Compound, Symmetry, Case, Theory, Mean NN distance [Å], Shortest Tl nearest-neighbour distance [Å], First-shell Tl bond distance (max.) [Å]
rhombohedral Ni3Tl2S2, R-3m, "+3% biaxial strain in (10-10), no Poisson relaxation", DFT-PBEsol, 2.334, 2.730, 2.845